As measured, Mg0.5Zn0.5O (alloy) has a band gap of 4.5 eV (film, metastable solid solution). PBE0@PBE predicts that trigonal ordered Mg$_{0.5}$Zn$_{0.5}$O [P3m1] has a computed band gap of 4.21 eV.